SnSiO4 [P2], -1.2% biaxial strain in the (100) plane
functional: PBEsol
E_strained − E_unstrained: 0.986 meV/atom
avg. in-plane stress (+ = tension): -0.629 GPa

In4S5Se [C2], +2.4% biaxial strain in the (010) plane
functional: PBE
E_strained − E_unstrained: 6.470 meV/atom
avg. in-plane stress (+ = tension): 1.968 GPa

Ti₂Cl₃I₃ [Pm]
functional: PBE+D3(BJ)
cell volume per atom: 29.5 Å³/atom

wurtzite ZnSe [P63mc]
functional: PBE
calculated bandgap energy: 1.18 eV
experiment: band gap = 2.83 eV (wurtzite, 300 K)

Zn₂Mg₃O₅ [R3̄m], -1.5% uniaxial strain along [0001]
functional: PBE
cell volume per atom: 9.7 Å³/atom

Nb₃Mg [Pm3̄n]
functional: PBE
remark: doubtful: it includes the strain energy of another functional's geometry
E_f: 0.27 eV atom⁻¹

ZrCdO₂Br₂ [P4mm]
functional: vdW-DF-cx
calculated bandgap energy: 1.22 eV

AlGa₃PAs₃ [Cm]
functional: WC
E_f: -0.38 eV atom⁻¹